We ran r2SCAN with HSE06 band edges on Ni3B on ZnTe(110) (remark: this method failed its lab check) and found that its n-type SBH is 1.22 eV and its p-type SBH is 0.74 eV.

When the tetragonal SnO(001)/orthorhombic P(010) interface is calculated with r2SCAN+rVV10 with HSE06 band edges, the valence band offset of the film with respect to the substrate is 0.11 eV and the conduction band offset of the film with respect to the substrate is -0.04 eV.

When the Rh(001)/CeO2(111) interface is calculated with r2SCAN+rVV10, the interface spacing is 1.67 angstrom.

When rhombohedral LiNbO3(11-20)/TiO2(100) [P42/mnm] is calculated with r2SCAN+rVV10, the work of separation (WoS) is 2.30 J/m², the shortest interfacial contact distance is 1.82 angstrom and the interface dipole barrier is -0.34 eV.

When cubic TiPtSn(100)/tetragonal K2UO4(001) is calculated with r2SCAN+rVV10, the work of separation (WoS) is 0.67 J/m², the shortest interfacial contact distance is 2.11 angstrom and the interface dipole barrier is 1.99 eV.

When a La5Si3/Si(111) Schottky junction, with interfacial Ir is calculated with r2SCAN, the interface energy E_int is -0.36 J/m².

We ran r2SCAN+rVV10 on Pt(111) on LaOBr(001) (matlockite structure) and found that its interface spacing is 2.75 angstrom.

We ran r2SCAN+rVV10 on orthorhombic FeAl3Si2(110)/orthorhombic CaCl2(110) (remark: this method failed a lab check: work of separation) and found that its work of separation (WoS) is 0.37 J/m².

We ran r2SCAN with HSE06 band edges on Nb6C5 on GaN(10-10) (remark: this method failed its lab check) and found that its n-type SBH is 0.64 eV and its p-type SBH is 2.51 eV.

We ran r2SCAN+rVV10 on R3m NiS(11-20) on Fm-3m Au(100) and found that its work of separation (WoS) is 1.48 J/m², its shortest interfacial contact distance is 2.37 angstrom and its contact potential difference is 0.15 eV.

We ran r2SCAN on a Ta2Ni/3C-SiC(110) Schottky junction and found that its interface energy E_int is 2.03 J/m².

We ran r2SCAN+rVV10 with HSE06 band edges on Pbcn CaB2O4(001) on F-43m ZnTe(110) and found that its valence band offset of the film with respect to the substrate is -2.91 eV and its conduction band offset of the film with respect to the substrate is 2.27 eV.

When a V3B2/GaN(10-10) Schottky junction is calculated with r2SCAN, the interface energy E_int is 2.13 J/m².

When tetragonal ZrO2(100) (distorted by relaxation)/cubic CoSi2(110), which rearranged is calculated with r2SCAN+rVV10 (remark: it rests on a soft mode; an idealized interface; this method failed its lab check), the relaxed-ion interfacial 1/C is 0.9 m²/F and the static EOT adder with relaxed ions is 0.3 angstrom.

When a-Al2O3 with an Al3W overlayer is calculated with r2SCAN (remark: a learned potential made the glass), the electrode work function (WF) after interface cleavage is 4.223 eV and the work of separation W_sep without relaxation is 1.502 J/m².

When cubic YAg(110)/orthorhombic RbO(011) is calculated with r2SCAN+rVV10 (remark: this method failed a lab check: work of separation), the work of separation (WoS) is 1.98 J/m².

When the Pd/GaAs junction with both sides (001)-oriented is calculated with HSE06 (remark: an idealized interface; the same calculation in r2SCAN failed its lab check on Si and Ge), the n-type Schottky barrier ΦBn is 0.79 eV and the SBH for holes is 0.56 eV.

When amorphous Y0.7Zr0.3O1.65 on GaN is calculated with r2SCAN with hybrid band edges (remark: a learned potential made the glass; this method failed a lab check: barrier for electrons), the conduction band offset of the insulator with respect to the semiconductor is 1.607 eV.

When a-HfO2 with a largely disordered Re3Y overlayer, with 2 interfacial O atoms per nm² is calculated with r2SCAN (remark: a learned potential made the glass; this method failed its lab check), the effective work function is 3.723 eV.

We ran r2SCAN+rVV10 with HSE06 band edges on Al(001) on CaF2(111) (fluorite structure) and found that its n-type SBH is 3.30 eV.

We ran r2SCAN+rVV10 with HSE06 band edges on cubic NbN(100) on top of trigonal CuScS2(11-20) (remark: this method failed a lab check: a barrier's change between two metals on one substrate) and found that its n-type SBH is 0.63 eV and its p-type SBH is 1.22 eV.

When a-ZrO2 with a crystalline CrPd overlayer, with 4.5 interfacial O atoms per nm² is calculated with r2SCAN with HSE06 band edges (remark: a learned potential made the glass; doubtful), the p-type SBH is 3.135 eV.

We ran r2SCAN+rVV10 on Pm-3m Ti3AlC(110) on Imma MgB7(010) (remark: this method failed a lab check: work of separation) and found that its work of separation (WoS) is 4.20 J/m².

When an AuCu/SiGe(001) Schottky junction is calculated with r2SCAN, the interface energy E_int is 0.68 J/m².